Computed values

- amorphous InGaZnO4 slab bearing 6.9 OH per square nanometer of surface, band of the Zr-Cl stretch of Cl bonded to Zr (one mode per cell) at the reacting site after the step O-ZrCl3* + H2O → O-ZrCl2(OH)* + HCl (earlier: ZrCl4 binds at O-H and loses Cl as HCl), lateral cell size 1.2 nm²: PBEsol (remark: one small patch, and a learned potential made the glass; other bonds also changed, which the equation doesn't show; the product may have lower forms) mean bond distance of the stretching bonds 2.351 Å